Computed values

With r2SCAN, we obtain for Ga₂Cd₂Sr (I4/mmm) a misfit strain for the best symmetry-preserving match to diamond(001) of 10.9 %, a minimum matching area A_min on diamond(001) for a misfit tolerance of 2% of 82 Å², a misfit strain ε on the diamond(001) substrate (optimal simple match with symmetry preserved) of 10.9 % and a film strain on (001) diamond in the best-matching simple epitaxial relationship of 10.9 %.
Calculations on Zr2Fe (I4/mcm) with r2SCAN yield a misfit strain for the best symmetry-preserving match to diamond(001) of 24.0 %, a minimum matching area A_min on diamond(001) for a misfit tolerance of 2% of 171 Å², a misfit strain ε on the diamond(001) substrate (optimal simple match with symmetry preserved) of 24.0 % and a film strain on (001) diamond in the best-matching simple epitaxial relationship of 7.5 %.
With r2SCAN, we obtain for TiHfN₂ (P4/mmm) a misfit strain for the best symmetry-preserving match to diamond(001) of 14.3 %, a minimum matching area A_min on diamond(001) for a misfit tolerance of 2% of 95 Å², a misfit strain ε on the diamond(001) substrate (optimal simple match with symmetry preserved) of 14.3 % and a film strain on (001) diamond in the best-matching simple epitaxial relationship of 14.3 %.